Within HSEsol+SOC, Cs2Li4PSb (space group Pmm2) is found to have a speed of sound (shear waves, polycrystal) of 1.858 km/s and a θD from elastic constants of 203.8 K.

SnPbAuBr7 (space group P1) was studied in PBEsol, where its speed of sound (shear waves, polycrystal) equals 1.171 km/s and its θD from elastic constants equals 123.4 K.

Within SevenNet-l3i5 (machine-learned potential), Ti6Zn2AlIn3 (space group I4mm) is found to have a speed of sound (shear waves, polycrystal) of 2.235 km/s and a θD from elastic constants of 289.2 K.

AgCuIn2Se2S2 (space group P1) was studied in PBEsol, where its speed of sound (shear waves, polycrystal) equals 1.891 km/s and its θD from elastic constants equals 220.2 K.

Within PBEsol, BaSrHfPtO6 (space group Cm) is found to have a speed of sound (shear waves, polycrystal) of 2.598 km/s and a θD from elastic constants of 368.3 K.

Within r2SCAN, PtCu3 (space group P63/mmc) is found to have a speed of sound (shear waves, polycrystal) of 2.020 km/s and a θD from elastic constants of 292.0 K.

MoWSe6 (space group C2/m) was studied in GFN1-xTB (tight binding), where its speed of sound (shear waves, polycrystal) equals 2.491 km/s and its θD from elastic constants equals 300.2 K.

TaTiRh4Al6 (space group I4/mmm) was studied in MACE-MPA-0 (machine-learned potential), where its speed of sound (shear waves, polycrystal) equals 3.392 km/s and its θD from elastic constants equals 462.1 K.